compound & symmetry & theory & result \\
\hline
monoclinic K$_{2}$Y$_{2}$SeS$_{3}$ & Cm & DFT-r2SCAN & density 3.306 g/cm³; mean distance to the nearest neighbour 2.899 Å; lattice constant a 16.80 Å; lattice constant b 4.047 Å; lattice constant c 7.008 Å; β of the conventional cell 114.6 ° \\
cubic RhAgCu$_{4}$ & F-43m & DFT-r2SCAN & density 10.05 g/cm³; mean distance to the nearest neighbour 2.519 Å; lattice constant a 6.749 Å; mean distance from the Ag site to its 16 nearest neighbours 2.830 Å \\
rhombohedral Hf$_{2}$Ti$_{2}$Ru & R-3m & DFT-r2SCAN & density 10.21 g/cm³; mean distance to the nearest neighbour 2.672 Å; lattice constant a 4.628 Å; lattice constant c 14.57 Å; mean distance from the Hf site to its 14 nearest neighbours 3.061 Å \\
NbZnIn2 & P4/mmm & DFT-r2SCAN & density 8.579 g/cm³; mean distance to the nearest neighbour 2.974 Å; lattice constant a 4.246 Å; lattice constant c 4.166 Å; mean distance from the Zn site to its 12 nearest neighbours 2.983 Å \\